Formula & Symmetry & Case & Theory & Remark & Result \\
\hline
Ga$_{3}$RhSc$_{4}$ & P4/mmm & - & PBEsol & - & bulk modulus 97 GPa \\
CuC$_{4}$N$_{2}$H$_{4}$Cl$_{2}$ & - & substitutional Hg on the Cu site in a sheet, 1 of 4 replaced & HSEsol & - & ionization energy 6.60 eV \\
Cl$_{4}$KRbTl$_{2}$ & P2/m & neutral interstitial Cl, calculated in a cell of 32 atoms & DD-PBE0 & - & theoretical widest gap near the Fermi level 2.976 eV; theoretical gap between filled and empty levels 2.849 eV; net spin moment of the cell 1 μB; largest spin moment on one atom 0.527 μB \\
MgSe$_{3}$Zn$_{2}$(100) surface & I$\bar{4}$m2 & 10.1-Å-thick slab & vdW-DF3-opt1 & doubtful: it includes the strain energy of another functional's geometry & surface energy 0.53 J/m2 \\
hafnium diantimonide & P4/nmm & - & optB86b-vdW & - & density of states within about 0.4 eV of the Fermi level 0.349 states/eV per atom \\
Cd$_{2}$SSe$_{2}$TeZn$_{2}$ & Amm2 & - & Stillinger-Weber (force field) & - & bulk modulus 64 GPa \\
LuNbO4 & C2/m & (001) surface, 20.2 Å film & HSE06 & - & ionization energy 8.36 eV \\
CaO$_{6}$SnTe(11$\bar{2}$0) surface & P312 & 10.6-Å-thick slab & PBEsol & - & surface energy 1.35 J/m2 \\
BaI$_{2}$O$_{6}$ & C2/c & substitutional Cl on the O site (site 3 of 3), 1 of 24 replaced & r2SCAN & - & substitution energy 1.83 eV \\
AsS$_{2}$Y$_{3}$(11$\bar{2}$0) surface & P$\bar{3}$m1 & 9.8-Å-thick slab & HSE06 & - & theoretical band gap 0.00 eV \\
Mo$_{3}$S$_{5}$Se$_{5}$W$_{2}$ & Cm & - & GFN1-xTB (tight binding) & doubtful: it relaxed to a cell whose proportions differ from the given one's by over 8% & theoretical widest gap near the Fermi level 1.237 eV; theoretical gap between filled and empty levels 1.237 eV \\
CrMo(010) surface & Cmmm & 8.5-Å-thick slab & optB86b-vdW & - & work function 4.76 eV \\